Calculated properties

| Crystal | Space group | System | Functional | Remark | Result |
|---|---|---|---|---|---|
| surface-fluorinated rutile GeO2(110) (5.6 F_t and 5.6 F_br per nm²) | - | surface Ge atom (bonded to 4 O and 2 F; 1.9 Å below the surface's top heavy atom; one of 6 alike) | r2SCAN on r2SCAN+rVV10 geometries | - | ground-state Bader charge of Ge 2.62 e; final-state Bader charge of Ge, including the core-hole charge 2.90 e |
| 3R-molybdenum disulfide | - | point defect H_{S}, Wyckoff 3a site, 3-fold coordinated by Mo, mean neighbour distance 2.40 Å | r2SCAN+rVV10 with HSE06 band edges | such peaks were too low in GaN; this method missed its lab check on levels | peak photon energy emitted if hole capture by the -1 charge state is radiative 0.74 eV |
| amorphous indium gallium zinc oxide with an atomic ratio of In:Ga:Zn = 2:3:1 | - | Ga atom (bonded to 4 O; 1.72 Å from the defect) at an O vacancy (charge +2; the missing O was bonded to 2 In, 1 Ga and 1 Zn; nearest metals Ga at 1.7 Å, Zn at 2.1 Å, In at 2.4 Å, In at 2.5 Å and In at 3.5 Å) | LAK on r2SCAN geometries | such values missed their lab check; a learned potential made the glass; includes a lasting rearrangement of the glass | C_Q(⁷¹Ga) 16.0 MHz |
| the aqueous cleavage of the Zr-O bond of Zr(OH)3-OSi(OH)3 (a cluster model of a silicate of Zr) by HF2⁻ | - | 3 further explicit waters, etchant at 1 mol/L, a path on which the metal first binds the new group | LC-ωPBE-D3(BJ)/SMD//B3LYP-D4 | this method missed its lab check; includes the metal's uptake of water; the metal may hold too few waters; forms with a further bridge, which can be much lower, were left out | G_rel of the reactant complex (RC) at 25 °C, with the infinitely separated reactants set to zero -41.0 kJ/mol; Gibbs energy of activation Δ‡G for TS1 measured from the isolated reactants (formation of the Zr-F bond, 25 °C) -8.7 kJ/mol; relative free energy ΔG of IM1 at 25 °C (bond still intact, new ligand other than water at the metal centre, separated reactants taken as zero) -78.9 kJ/mol; G_rel(TS2) at 25 °C (Zr–F bond making, isolated reactants = 0) -39.4 kJ/mol; Gibbs free energy change at 25 °C from the separated reactants to the second intermediate, with the bond intact and a new non-water ligand on the metal center -100.6 kJ/mol; G_rel of the 3rd TS (2 H transfers, T = 25 °C, separated reactants as reference) -62.4 kJ/mol |
| cubic Al2Sc | Fd-3m | antisite mixing between the sublattices, long-range order parameter S = 0.76, with 1 fully ordered and 0 fully disordered | PBEsol | - | smallest nearest-neighbour separation between scandium atoms 2.68 Å; minimum Sc–Al nearest-neighbor distance 2.68 Å; smallest nearest-neighbour separation between aluminum atoms 2.49 Å |
| amorphous indium gallium zinc oxide with an atomic ratio of In:Ga:Zn = 1:1:2 | - | Ga atom (neighbours O at 1.83, 1.84 and 1.85 Å; H at 1.62 Å; nearest metal Ga at 3.08 Å; 1.62 Å from the defect) at an O vacancy holding one H (charge -1; as H on metal; the missing O was bonded to 2 Ga and 1 Zn; nearest metals In at 1.8 Å, Zn at 2.1 Å, Ga at 2.7 Å, In at 3.0 Å and Ga at 3.1 Å) | HSE06 ΔSCF on r2SCAN geometries | not checked against measurements; a learned potential made the glass; it may ionize in a larger cell; metals trap two of the electrons, and in HSE06 such forms are almost never as stable as charge +1; without the cell's charged background, about 0.2 eV higher per unit of positive charge | XPS chemical shift ΔE_b of the Ga 2p level relative to its mean in the defect-free film -0.18 eV |
| the reaction Rh(acac)(CO)2* + O* → Rh(CO)2* + CH3C(O)2CHC(CH3)O* on Rh(111) | - | acac: acetylacetonate | harmonic transition-state theory on r2SCAN+rVV10//rev-vdW-DF2 | the same calculation in rev-vdW-DF2 missed its lab check on barriers; the saddle is only one stage's, and another may be higher; DFT didn't follow the whole path; the slab's lower magnetic state isn't used | log10 of the forward rate constant in site⁻¹ s⁻¹ at 200 °C and unit coverages -5.5; log10 of the forward rate constant in site⁻¹ s⁻¹ at 300 °C and unit coverages -2.2; log10 of the forward rate constant in site⁻¹ s⁻¹ at 400 °C and unit coverages 0.1; log10 of the reverse rate constant in s⁻¹ at 300 °C, per site at unit coverages 7.9 |
| ZrSiO4 | I41/amd | interstitial W | r2SCAN | - | Q_Bader(W), q = -2 0.33 e; Q_Bader(W), q = -4 -0.14 e |
| amorphous WO3 with 4.1 OH per nm² (a model of tungsten's native oxide) | - | reaction O-H* + MoCl5 → O-MoCl4* + HCl at a full inhibitor layer of butanethiol (bound by BuSH + OH* → C4H9S* + H2O; 4.1 per nm²), less one molecule per cell,, 1.46 nm² cell, gas at 10 Pa | transition-state theory on r2SCAN+rVV10 | not checked against measurements; a structure isn't fully relaxed; from a constrained structure, not a true saddle; one patch of a glass that a learned potential made; the constraint may raise the top; the true top may be higher; with estimated vibrations | base-10 logarithm of the per-site net rate in s⁻¹ at 250 °C, assuming no competing reactions -4.6; base-10 logarithm of the per-site net rate in s⁻¹ at 400 °C, assuming no competing reactions -3.6; base-10 logarithm of the per-site net rate in s⁻¹ at 550 °C, assuming no competing reactions -3.0 |
| amorphous indium gallium zinc oxide with an atomic ratio of In:Ga:Zn = 2:1:2 | - | Zn atom (bonded to 4 O; 2.90 Å from the defect) at interstitial H (charge -1; as a hydroxyl; nearest metals Zn at 2.4 Å, In at 2.5 Å, Zn at 2.7 Å, Zn at 2.7 Å and In at 2.9 Å) | LAK on r2SCAN geometries | such values missed their lab check; a learned potential made the glass; metals trap two of the electrons, and in HSE06 such forms are almost never as stable as charge +1; includes a lasting rearrangement of the glass | nuclear quadrupole coupling constant C_Q of ⁶⁷Zn -9.8 MHz |
| reduced-density amorphous InGaZnO4 (ρ = 5.53 g cm⁻³) | - | O atom (bonded to 2 Ga and 1 Zn; 3.85 Å from the defect) at an O vacancy holding one H (charge -1; as H on metal; the missing O was bonded to 1 In, 1 Ga and 1 Zn; nearest metals Zn at 1.8 Å, In at 2.4 Å, Ga at 2.8 Å, In at 2.9 Å and Zn at 3.0 Å) | HSE06 on r2SCAN geometries | such values missed their lab check; a learned potential made the glass; metals trap two of the electrons, and in HSE06 such forms are almost never as stable as charge +1; includes a lasting rearrangement of the glass | C_Q (e²qQ/h) of ¹⁷O 5.48 MHz |
| α-alumina | - | point defect Ca_{Al}, spin magnetic moments of 3 and 2 μB in charge states +2 and +1, respectively | HSE06 + one-dimensional multiphonon theory | the spin is unsure; the carrier changes its orbital on the way; such values missed their lab check badly, and real capture can be far faster | hole capture cross-section σ_p at room temperature via direct multiphonon emission, defect charge q = +1 before capture 3e-21 cm²; hole capture cross-section σ_p at 150 K via direct multiphonon emission, defect charge q = +1 before capture 8.7e-23 cm²; hole capture cross-section σ_p at 450 K via direct multiphonon emission, defect charge q = +1 before capture 2.8e-20 cm²; direct multiphonon hole capture coefficient at room temperature for the defect in charge state +1 2.4e-14 cm³/s; local Arrhenius activation energy of the cross-section for capturing a hole at charge +1, near 300 K 0.15 eV |
| the gas-phase reaction BHBr2 → BHBr + Br | - | - | CCSD(T)//PBE0-D3(BJ) | not checked against measurements | reaction enthalpy for bond cleavage at 298 K 427.2 kJ/mol |
| gaseous Hf(vinyl)(OMe)3 | - | name: trimethoxo(vinyl)hafnium | binary-encounter-Bethe (BEB) theory on Hartree-Fock orbitals with an ωB97M-V threshold | not checked against measurements; Hartree-Fock's electronic state may differ from DFT's | total electron-impact ionization cross section Q_ion(70 eV) 21.3 Å²; total electron-impact ionization cross section Q_ion(100 eV) 21.1 Å²; total electron-impact ionization cross section Q_ion(200 eV) 17.3 Å²; total electron-impact ionization cross section Q_ion(500 eV) 10.4 Å²; total electron-impact ionization cross section Q_ion(1000 eV) 6.38 Å² |
| C54 titanium digermanide | - | lattice parameters ordered a < b < c | r2SCAN + SOC | not checked against measurements | specific Sharvin conductance, (001) plane 0.473 ×10¹⁵ S/m²; specific Sharvin conductance, (100) plane 0.573 ×10¹⁵ S/m²; specific Sharvin conductance, (010) plane 0.494 ×10¹⁵ S/m²; specific Sharvin conductance, (110) plane 0.552 ×10¹⁵ S/m²; specific Sharvin conductance, (101) plane 0.542 ×10¹⁵ S/m²; specific Sharvin conductance, (011) plane 0.526 ×10¹⁵ S/m² |
| amorphous indium gallium zinc oxide with an atomic ratio of In:Ga:Zn = 4:1:1 | - | O atom (bonded to 3 In; 4.00 Å from the defect) at interstitial H (charge -1; as H on metal; nearest metals In at 1.8 Å, In at 1.9 Å, Zn at 3.1 Å, In at 3.3 Å and Ga at 3.3 Å) | LAK on r2SCAN geometries | such values missed their lab check; a learned potential made the glass; usually not the lowest form at this charge | C_Q (e²qQ/h) of ¹⁷O 3.53 MHz |
| Ir adatom on W(100) | - | - | transition-state theory on PBEsol with r2SCAN+rVV10's prefactor | the same calculation in r2SCAN+rVV10 missed its lab check on barriers | surface-diffusion hop rate per path, lowest-barrier direction, 25 °C 1.1e-14 s⁻¹; surface-diffusion hop rate per path, lowest-barrier direction, 100 °C 2.1e-09 s⁻¹; surface-diffusion hop rate per path, lowest-barrier direction, 250 °C 0.0022 s⁻¹; surface-diffusion hop rate per path, lowest-barrier direction, 400 °C 4.6 s⁻¹ |
| Si28B24N54C8H10 model of amorphous SiBCN with 8 at.% hydrogen | - | reaction B-C + NH3 → B-NH2 + H-C of one molecule with one B-C bond, local geometry of one 1.72 Å bond selected for an energetically low transition state: target B linked to 1 N and 2 C, outgoing C to 4 B with back bonds at 87°, 109° and 119° to the reacting bond | r2SCAN+rVV10 | this method missed its lab check on reaction energies; the glass is a bond-switching model; this glass's gap and easiest reactions may be those of defects | ΔE_rxn (vs. free molecule + empty glass, negative = favourable) -1.41 eV |
| CuAl2 | I4/mcm | Ge on Cu's site | r2SCAN | - | relaxation volume in a 192-site supercell 8.7 Å^3; separation between the defect atom and its nearest Cu neighbour 2.39 Å |
| substitutional Sc on the Ga site with a paired N vacancy at the 180° domain boundary on the (10-10) plane in wurtzite GaN | - | zigzag inversion domain boundary (IDB*), charge state q = +1, defect at fractional coordinates (0.333, 0.667, 0) and (0.333, 0.667, -0.5) of the non-polar parent cell, one defect per 99 Å² of wall, planar wall motion | r2SCAN+rVV10 | not checked against measurements | clean-wall barrier for an equal wall area 3.439 eV |
| gas-phase diatomic PbH dissociating to Pb + H | - | - | B2GP-PLYP-D3(BJ)//ωB97X-D3(BJ) | not checked against measurements; an atom's spin-orbit lowering may be too small | BDE at 0 K 1.87 eV |
| Zr2CS MAX phase | P63/mmc | r2SCAN structure | PBEsol | - | ρλ along the a axis at constant λ 25.2 ×10⁻¹⁶ Ω m²; ρλ along the c axis at constant λ 46.7 ×10⁻¹⁶ Ω m²; resistivity scaling figure of merit ρλ (constant-λ approximation, from orientation-averaged σ) 29.7 ×10⁻¹⁶ Ω m² |
| bare GaN(10-10) surface | - | C atom (in C5H7O2; bonded to H and 2 C) of reacted acetylacetone (enol) (split into C5H7O2 (on Ga) and H (on N)), 1.01 nm⁻² coverage | r2SCAN ΔSCF on r2SCAN+rVV10 geometries | not checked against measurements; other products may be lower | C 1s core-electron binding energy shift (ΔCEBE) from the C whose bonded neighbours are H and 2 C in gas-phase H(acac) -0.92 eV; initial-state part of the C 1s shift (relative to C bonded to H and 2 C in gaseous Hacac) 0.50 eV; final-state (screening) part of the C 1s shift (relative to C bonded to H and 2 C in gaseous Hacac) -1.42 eV |
| chlorine-passivated (2×1) reconstruction of the silicon (001) surface, outside the reaction site | - | reaction Ge2H6(g) → GeH3* + GeH3* (dissociative adsorption) at the two atoms of one dimer (bare Si and bare Si), 2.36 nm² slab cell | transition-state theory on r2SCAN+rVV10 | this method missed its lab check on barriers; a lower path may exist | base-10 logarithm of the rate constant (s⁻¹) at 800 °C, with the adsorbed state as the initial state 8.7; base-10 logarithm of the rate constant (s⁻¹) at 1000 °C, with the adsorbed state as the initial state 9.4 |
| nitrided SiO2 layer on the basal faces of 4H-SiC | - | interstitial H (charge -1; 0.7 Å into the amorphous SiO2 from the interface at the C face (000-1) of 4H-SiC; nearest its centre are H at 0.0 Å, O at 1.0 Å and C at 1.6 Å) in a stack | PBEsol on HSE06 geometries | atoms' shifts narrowly missed their lab check; one small model of the interface; the H stays a proton, with its electrons on the stack's own atoms | change in initial-state O 1s binding energy caused by the defect at one atom 3.0 Å from its centre -0.50 eV; change in initial-state Si 2p binding energy caused by the defect at one atom 3.0 Å from its centre -0.87 eV; change in initial-state C 1s binding energy caused by the defect at one atom 3.1 Å from its centre -0.53 eV; change in initial-state N 1s binding energy caused by the defect at one atom 3.2 Å from its centre -0.48 eV; change in initial-state O 1s binding energy caused by the defect at one atom 3.2 Å from its centre -0.63 eV; change in initial-state C 1s binding energy caused by the defect at one atom 3.3 Å from its centre -0.49 eV |
| EtOH adsorbed on a free monolayer of WS2 | - | coverage 0.72 per nm², intact | HSE06-D3//r2SCAN+rVV10 | not checked against measurements | E_ads (negative for stable adsorption) -0.37 eV |
| cubic boron arsenide | F-43m | point defect H_{i}, N_defect = 1e20 cm^-3, charge state -1, free-carrier scattering omitted | HSE06 (partly with r2SCAN force constants) + T-matrix and Boltzmann transport | the same calculation in r2SCAN missed its lab check on dopants that give free carriers; from a small supercell, whose images affect the defect strongly | LTC at room temperature with the defect modelled as massless and altering only the interatomic force constants 205 W/(m K) |
| O substituting for one Al atom at a depth of 5.5 Å in Al-terminated γ-TiAl(110) | - | hkl relative to the 4-atom cell axes, relaxed O position is off-site | rev-vdW-DF2 | this method missed its lab check on pure metals | substitution energy ΔE_sub (O reservoir: H2O gas minus H2, Al reservoir: solid Al) 0.27 eV |
| wurtzite AlN doped with 16.7% In on the cation sites | - | (0001) film, +2% epitaxial strain, one Al40In8N48 SQS supercell | r2SCAN+rVV10 | - | mean in-plane Born effective charge of Al (plane normal to c) 2.57 e; mean BEC of Al along c 2.71 e; mean in-plane Born effective charge of In (plane normal to c) 2.66 e; mean BEC of In along c 2.95 e; mean in-plane Born effective charge of N (plane normal to c) -2.58 e; mean BEC of N along c -2.75 e |
| amorphous phase of SrTiO3 | - | reaction Sr-O + H2O → Sr-OH + H-O of one molecule with one Sr-O bond, at one 2.59 Å bond picked as typical, with the attacked Sr bonded to 7 O, and the leaving O to 1 Ti and 3 Sr at angles of 106°, 110° and 118° to the bond, in the product | r2SCAN+rVV10 | a learned potential made the glass; other bonds change too; the attacked bond doesn't fully break | distance between the attacked Sr and the leaving O 2.77 Å; r(Sr_attacked–O_molecule) 2.88 Å; separation between the incoming molecule's O and the transferred H 1.60 Å; distance d(O–H) between the leaving and transferred atoms 1.01 Å |
| acetic acid adsorbed on bare monoclinic HfO2(001) | - | undissociated, 0.95 molecules/nm² | r2SCAN+rVV10 | the surface is metastable, as it has a lower form; at best metastable, as a reacted form is lower in r2SCAN+rVV10; a bond of the surface opens | E_ads (negative for stable adsorption) -2.92 eV |
| amorphous In-Zn oxide (In:Zn = 1:1) | - | In atom (bonded to 6 O at 2.07 to 2.39 Å), defect-free, quenched sample 4 | r2SCAN with semicore states | such values missed their lab check, which had only other elements; a learned potential made the glass | ¹¹⁵In NMR quadrupolar coupling parameter C_Q -282 MHz |